DFT results

According to r2SCAN+rVV10, monoclinic Bi1 O3 Rb1 (space group No. 12) has a magnetic moment of 0.00 μB per atom. According to r2SCAN, hexagonal B16 Re1 Zr7 (space group No. 191) has a magnetic moment of 0.00 μB per atom.